When dissociation of adsorbed SiI2 into adsorbed SiI and an adsorbed I atom on Si-terminated IrSi(011) (axes b < a < c) is calculated with harmonic transition-state theory on r2SCAN+rVV10//rev-vdW-DF2 (remark: the same calculation in rev-vdW-DF2 missed its lab check on barriers), the log10 k_f(200 °C) in s⁻¹ is 9.8, the log10 k_f(300 °C) in s⁻¹ is 10.3, the log10 k_f(400 °C) in s⁻¹ is 10.6 and the reactive sticking coefficient at 300 °C (log10) is 0.0.

We ran r2SCAN on r2SCAN+rVV10 geometries on the reaction Si-O + H2O → Si-OH + H-O of one molecule with one Si-O bond in a-Zn2SiO4 (at a representative 1.66 Å Si–O bond, with the attacked Si coordinated by 4 O, and the leaving O by 2 Si and 1 Zn at 120° and 121° to that bond) (remark: not checked against measurements; a learned potential made the glass; other bonds change too; the search is unsure in glasses with a metal; includes a lasting rearrangement of the glass) and found that its energy of the unreacted molecule adjacent to the bond vs. the isolated molecule and guest-free glass is 0.12 eV.